Calculated properties

Compound, Symmetry, Case, Method, Remark, Result
"freestanding (100)-oriented Hf₀.₅Zr₀.₅O₂ thin film 6 cation layers thick, cut from the ferroelectric orthorhombic Pca2_1 phase", -, "c as the polar axis, Hf and Zr alternating plane by plane, 1 O removed from each face of the 26 Å² slab cell with 2 Cl added for each one", r2SCAN+rVV10, not checked against measurements; the k-mesh can miss a band edge, bulk-referenced electron affinity (positive polarization face) 4.52 eV; bulk-referenced electron affinity (negative polarization face) 4.84 eV
PhSH adsorbed on bare Mo(110), -, "not dissociated, surface concentration 0.89E14 cm-2", vdW-DF2, "at best metastable, as a reacted form is lower in r2SCAN+rVV10", closest bonding distance of adsorbate C to surface Mo 2.33 Å
F⁻-assisted hydrolysis of the Si–Ge bond in SiH₂(GeH₃)-GeH₃ (SiGe cluster model) in aqueous solution, -, "with 3 extra water molecules treated explicitly, 1 mol L⁻¹ etchant, direct pathway involving no adduct", ωB97M-V/C-PCM//B3LYP-D4, this method missed its lab check; ωB97M-V's barriers for Ge and SiGe are far above those from measured etch rates, "effective activation Gibbs energy at 25 °C (maximum rise above the lowest preceding minimum, reactants included) 80.4 kJ/mol; log10 of the pseudo-first-order Eyring rate constant per bond in s⁻¹ at 25 °C and 1 mol/L etchant -1.3"
atomic C adsorbed on Si-terminated MnP-type RhSi(011) (axes b < a < c), -, -, optB88-vdW//rev-vdW-DF2, the same calculation in rev-vdW-DF2 missed its lab check, reaction energy of formation from gaseous CH₄ and gaseous H₂ 2.89 eV
amorphous Ga-Zn oxide (Ga:Zn = 5:1), -, "O atom (bonded to 2 Ga and 1 Zn; 3.74 Å from the defect) at interstitial H (charge +1; as a hydroxyl; nearest metals Ga at 2.3 Å, Ga at 2.4 Å, Zn at 2.4 Å, Ga at 2.7 Å and Ga at 2.8 Å)", r2SCAN meta-GGA, such values missed their lab check; a learned potential made the glass, C_Q(¹⁷O) 5.25 MHz; quadrupole asymmetry parameter η 0.47
O vacancy near the interface of nitrided SiO2 on Si(001), -, "1.2 Å into the amorphous SiO2 from interface 1, total charge 0, reaction: Si-Si + H2 → Si-H + H-Si", HISS + transition-state theory with a kT/h prefactor, one path at one site in one model; not checked against measurements, "log10 of the forward rate constant (s⁻¹) from the ZPE-corrected barrier at 125 °C -18.9; log10 of the forward rate constant (s⁻¹) from the ZPE-corrected barrier at 400 °C -5.7; log10 k_−1 (k_−1 in s⁻¹, reverse step, ZPE-corrected) at 125 °C -16.5; log10 k_−1 (k_−1 in s⁻¹, reverse step, ZPE-corrected) at 400 °C -4.3"
the aqueous cleavage of the Ge-Ge bond of Ge(GeH3)(OH)2-GeH3 (a cluster model of germanium) by water (helped by ethylenediamine), -, "3 further explicit waters, etchant at 1 mol/L, associative path", ωB97M-V/SMD//B3LYP-D4, this method missed its lab check; ωB97M-V's barriers for Ge and SiGe are far above those from measured etch rates, in vacuo electronic energy contribution to the free energy of activation at 25 °C 20.7 kJ/mol; continuum solvation contribution to ΔG‡ at 25 °C 15.4 kJ/mol; ZPE part of the Gibbs barrier (25 °C) -2.0 kJ/mol; thermal enthalpy contribution to the Gibbs free energy of activation at 25 °C -2.9 kJ/mol; −TΔS contribution to ΔG‡ at 25 °C 61.6 kJ/mol
tetragonal (P42/nmc) HfO2 with Ba on 3.12% of the cation sites and compensating vacancies on 1.56% of the O sites, -, "clamped to the polar phase's (001) plane at +2% biaxial strain, in its own lowest orientation, one quasi-random Hf31BaO63 cell", r2SCAN+rVV10, "the tetragonal cell is distorted, and is tetragonal only on average", volumetric mass density 10.022 g/cc; effective polar phonon wavenumber 217 1/cm
tetragonal hafnium silicate (HfSiO₄), #141, "Hᵢ defect, minimum-energy geometry along the jump path", DFT (PBEsol), not checked against measurements, "relaxation volume ΔV_rel of the -1 charge state, Fermi energy at the valence band edge 2.9 Å³; defect relaxation volume in charge state -1 at E_F = E_CBM -0.8 Å³"
a-InGaZnO₄ (cooling rate 3 K/ps), -, "In atom (neighbours O at 2.05, 2.09, 2.13 and 2.26 Å; nearest metal Ga at 3.19 Å; 2.76 Å from the defect) at an O vacancy (charge +2; the missing O was bonded to 1 In and 2 Ga; nearest metals Ga at 2.4 Å, Zn at 2.7 Å, Ga at 2.7 Å, In at 2.8 Å and Zn at 2.8 Å)", LAK on r2SCAN geometries, "such values missed their lab check, which had only other elements; a learned potential made the glass; the sign means little, as η is near 1", C_Q (e²qQ/h) of ¹¹⁵In 272 MHz; quadrupole asymmetry parameter η 0.98
MeNH2 adsorbed on amorphous Al2O3 with 7.2 OH per nm², -, "coverage 0.90 per nm², intact", rev-vdW-DF2//r2SCAN+rVV10, "not checked against measurements; one small patch, and a learned potential made the glass; the surface is metastable, as it has a lower form", binding energy to the surface (negative if bound) -1.33 eV
(001)-oriented SrRuO₃/P4mm-PbTiO₃/SrRuO₃ heterostructure with RuO₂-terminated electrodes under short-circuit boundary conditions, -, "film: 17 cation layers, termination: PbO, electrodes: SrRuO₃ (cubic perovskite) strained to the film, model: abrupt single-domain", r2SCAN+rVV10, "not checked against measurements; a band edge is near the Fermi level in r2SCAN+rVV10, so carriers may spill into the film", normalized out-of-plane polarization P/P_bulk in the middle of the film 76 %
diamond cubic Si, Fd-3m, "Te on Si's site next to interstitial N, charge +1, Cs symmetry, local vibrational mode: the 3rd highest of 3, mostly of atoms other than the defect's N", r2SCAN meta-GGA, -, isotopic shift in harmonic frequency on replacing the defect's ¹⁴N with ¹⁵N -1.1 1/cm; isotopic shift Δν in the harmonic approximation (³⁰Si relative to ²⁸Si at a site 1.76 Å from the N of the defect) -9.6 1/cm
the aqueous cleavage of the Si-O bond of Si(CH3)(OH)2-OSiH3 (a cluster model of a low-k organosilicate) by water (helped by NH4⁺), -, "3 further explicit waters, etchant at 1 mol/L, associative path", LC-ωPBE-D3(BJ)/SMD//B3LYP-D4, this method missed its lab check; the change with temperature is unreliable, log10 of the pseudo-first-order Eyring rate constant per bond in s⁻¹ at 80 °C and 1 mol/L etchant -5.5
[NiF₂(OH)(H₂O)₃]⁻ anion in water, -, "distorted octahedral, triplet", B3LYP-D4/C-PCM with no outer waters, -, largest harmonic wavenumber 3813 1/cm
a-In–Ga–Zn–O with cation ratio In:Ga:Zn = 1:3:2, -, "Ga atom (bonded to 4 O at 1.80 to 1.92 Å), defect-free quenched configuration #2", r2SCAN with semicore states, such values missed their lab check; a learned potential made the glass, NQCC C_Q for Ga-71 -21.1 MHz
α-cristobalite SiO₂(101) surface with 4.9 single silanol groups per nm², -, "band of the O-H stretch of OH bonded to Si (the higher in wavenumber of 2 such; one mode per cell) at the reacting site after the step O-H* + SiH2I2 → O-SiH2I* + HI, simulation cell of 1.6 nm²", DFT (PBEsol), the product may have lower forms, mean internuclear distance r of the bonds taking part in the stretch 0.970 Å
tetragonal (P42/nmc) Hf0.5Zr0.5O2 with Ho on 6.25% of the cation sites and compensating vacancies on 1.56% of the O sites, -, "stress-free, one quasi-random Hf15Zr15Ho2O63 cell", DFT (PBEsol), the same calculation in r2SCAN+rVV10 missed its lab check, "⟨ε^S⟩, static relative permittivity 49.3; smallest principal component of the clamped static dielectric tensor 22.1; intermediate principal static dielectric constant at constant strain 57.1; maximum principal value of the clamped static dielectric tensor (constant strain) 68.8"
gas-phase reaction Ca(OH)2 → Ca(OH) + OH, -, -, PBE0-D3(BJ), -, "r(Ca-O), leaving ligand, reactant geometry 2.023 Å; summed Wiberg-Mayer bond order to the departing ligand 0.37; relaxed bond force constant k_relaxed for the bond that dissociates 243 N/m; QTAIM charge of the leaving ligand in the reactant -0.83 e; electronic dissociation energy to unrelaxed fragments 447 kJ/mol"
interstitial C solute at the asymmetric θ-CuAl₂ grain boundary with boundary planes (5̄ 3̄ 4) and (3̄ 2 1) and misorientation angle 31°, -, "95 sites prescreened with a machine-learned potential, this one at rank 1 from the most stable, 0.91 solute atoms per square nanometre", r2SCAN meta-GGA, not checked against measurements, segregation energy relative to the most stable site in bulk CuAl₂ (negative if bound) -0.83 eV
pristine Rh(111), -, "C atom (bonded to 3 H, and to Rh of the surface) of intact adsorbed AlMe2Cl, surface concentration Γ = 1.01 nm⁻²", r2SCAN+rVV10, "partly dissociated, with a bond stretched by over 18%; at best metastable, as a reacted form is lower", smallest bond length d(C–H) 1.09 Å; longest C–H bond 1.11 Å; d(C–Rh_surf) 2.14 Å; Δz above the uppermost heavy atom of the adsorbate-free surface 2.2 Å
"single Co atom on S-deficient freestanding monolayer 1T-PtS₂, with a closest pair of S atoms removed from the top and bottom surfaces", -, transition state for permeation through the layer, r2SCAN+rVV10, the saddle is unconfirmed, ΔE_def(sheet) 2.40 eV
Pca2₁ HfO₂ with 12.5% Ce on the cation sites, -, "(111) film, in-plane biaxial strain -2%, a single quasi-random Hf₂₈Ce₄O₆₄ configuration", r2SCAN+rVV10, -, "average dynamical charge of Ce, Born (transverse) 5.53 e; average dynamical charge of Hf, Born (transverse) 5.27 e; average dynamical charge of O, Born (transverse) -2.65 e"
"OH/NH-covered β-Si₃N₄(0001), with 6.0 OH nm⁻² and 6.0 NH nm⁻²", -, "reaction O-[C4H12NSi]* + HfCl4 → O-HfCl3* + [C4H12NSi]Cl at a full inhibitor layer of bis(dimethylamino)dimethylsilane (bound by SiMe2(NMe2)2 + H* → SiC4H12N* + C2H7N; 2.0 per nm²), less one molecule per cell,, 1.50 nm² supercell, gas pressure 10 Pa", transition-state theory on ωB97M-V//r2SCAN+rVV10, not checked against measurements; the slab has a lower form; with estimated vibrations, "log10 of the first-order rate constant for reaction of the adsorbed species, in s⁻¹, at 250 °C -20.8"